Formula & Theory & Calculated band gap [eV] \\
\hline
natroxalate (sodium oxalate) & HSE06 & 5.19 \\